DFT results

* L12-ordered Au3Cu, beryllium on the gold site, 1 of 24 replaced: DFT-r2SCAN substitution energy 0.28 eV
* Fe2PdPt5 [No. 139]: DFT-PBEsol (remark: not the ground state) volume 14.3 Å³/atom
* In7AsSb6 [No. 8], tin on the indium site (site 7 of 7), 1 of 21 replaced: DFT-r2SCAN substitution energy 0.93 eV
* LaPd2Rh2Hg [No. 44]: MACE-MPA-0 (machine-learned potential) transverse speed of sound in a polycrystal 1.747 km/s, elastic Debye temperature 220.0 K
* K2ThSnSe4 [No. 10]: r2SCANh calculated widest gap near the Fermi level 1.973 eV, calculated gap between filled and empty levels 1.973 eV
* SnGeO3 [No. 14], antimony on the germanium site, 1 of 8 replaced: rVV10 (remark: doubtful) net spin moment of the cell 0.320 μB, largest spin moment on one atom 0.048 μB
* Mg2Cr2Fe4B7C [No. 69], near configuration: DFT-r2SCAN largest spin moment on one atom 1.599 μB
* ordered Sn0.5Ge0.5Bi2Te4 [No. 8], nanosheet, layer count 1: rev-vdW-DF2 energy of formation -0.15 eV/atom
* Hf3CrAl2C2 [No. 156], neutral nitrogen in an interstitial position, supercell size: 32 atoms, reference: pure elements: optB88-vdW (remark: doubtful: it includes the strain energy of another functional's geometry) defect formation energy -2.44 eV
* TaV2Fe3 [No. 123], neutral iron vacancy defect (4-fold site), 24-atom host supercell: DFT-r2SCAN (remark: doubtful) mean outward shift of the defect site's first shell of neighbours -0.059 Å, largest shift of a host atom 0.162 Å
* TaNbW4 [P-3m1], (10-10) surface, 11.7 Å film: PET-MAD-S 1.6 (machine-learned potential) surface energy 3.46 J/m2
* Ti2VFe [No. 123]: DFT-HSE06 density of states within about 0.4 eV of the Fermi level 0.620 states/eV per atom
* Cd3B2O6 [No. 2], neutral oxygen vacancy defect (site 3 of 6), supercell size: 44 atoms, reference: pure elements: DFT-PBEsol defect formation energy 4.76 eV
* NbMo3C2N2 [No. 187], neutral antisite carbon on the nitrogen sublattice, 32-atom host supercell: DFT-PBEsol density of states within about 0.4 eV of the Fermi level 0.279 states/eV per atom
* SrRuZnP(101) [No. 129], 11.1 Å thick layer: r2SCAN+D3(BJ)-ATM work function 3.58 eV
* CdZn2S3 [P31m], (10-10) surface, 11.7 Å film: DFT-HSE06 mean distance to the nearest neighbour 2.344 Å, distance between the film's outermost nuclei 10.12 Å, shortest distance between two atoms 2.261 Å